compound & system & functional & remark & result \\
\hline
N vacancy near the interface of SiO$_{2}$ deposited on the polar faces of GaN & 0.7 Å deep in GaN from interface 2, the N-polar (000-1) face of GaN in contact with SiO$_{2}$, coordinated by 3 Ga and 1 Si & HSE & one site in one model; a metastable level; the defect moves or rebonds away from this site; includes a wider rearrangement of the stack; this method missed its lab check; includes rebonding & optical (vertical) defect level for charge +2 → +3, referenced to the valence band edge of GaN -0.14 eV; E(q = +3, geometry of q = +2) − E(q = +3, relaxed geometry) 2.37 eV; mass-weighted atomic displacement on charge capture or emission, ΔQ (+3/+2) 6.1 amu^½ Å \\
gallium vacancy near the heterointerface of pseudomorphic Al$_{0.5}$Ga$_{0.5}$N grown on GaN(0001) & 3.6-Å depth in GaN relative to interface 1, (0001) (Ga-polar) GaN face adjoining Al$_{0.5}$Ga$_{0.5}$N, bonded to 4 N atoms & HSE & one site in one model; the defect moves or rebonds away from this site; includes a wider rearrangement of the stack; this method missed its lab check; includes rebonding & optical (vertical) defect level for charge +4 → +3, referenced to the valence band edge of GaN 1.23 eV; E(q = +3, geometry of q = +4) − E(q = +3, relaxed geometry) 1.06 eV; mass-weighted atomic displacement on charge capture or emission, ΔQ (+4/+3) 2.0 amu^½ Å \\
interface-adjacent H interstitial in the HfO$_{2}$/GaN(0001) heterostructure & z = 0.1 Å into the GaN from interface 2, GaN N face (000-1) against HfO$_{2}$, coordination 1 N (q = +1) and 3 Hf (q = -1) & HSE & one site in one model; one charge is only metastable; the H stays a proton, with its electrons on the stack's own atoms; this method missed its lab check; includes rebonding & optical (vertical) defect level for charge 0 → +1, referenced to the valence band edge of GaN 2.25 eV; E(q = +1, geometry of q = 0) − E(q = +1, relaxed geometry) 1.58 eV; mass-weighted atomic displacement on charge capture or emission, ΔQ (+1/0) 15.4 amu^½ Å \\
an O vacancy near the interface of Al2SiO5 on GaN(0001) & 4.8 Å into the amorphous Al2SiO5 from interface 2, the N face, (000-1), of GaN against Al2SiO5, at a site bonded to 3 Al & HSE & one site in one model; one charge is only metastable; includes a wider rearrangement of the stack; not converged with the cell's size; a lower structure may be missing; this method missed its lab check; includes rebonding & optical (vertical) defect level for charge +1 → +2, referenced to the valence band edge of GaN 1.40 eV; E(q = +2, geometry of q = +1) − E(q = +2, relaxed geometry) 3.73 eV; mass-weighted atomic displacement on charge capture or emission, ΔQ (+2/+1) 18.1 amu^½ Å \\